Task: estimate the r²SCAN result for the XPS In 3d signal of TiAl3-type Pd3In (reference: indium, in space group 139).
Answer: binding energy with respect to EF 443.54 eV, binding energy shift ΔEB -0.36 eV, initial-state BE shift -0.55 eV and final-state relaxation component of ΔBE 0.19 eV

Q: What does r²SCAN give for LaAl3(BO3)4 in R32?
A: The max. thickness-shear k² is 11.0 %, the maximum clamped-film piezoelectric constant e31,f is 1.57 C/m2 and the largest energy harvesting figure of merit e31,f²/ε is 26.7 GPa.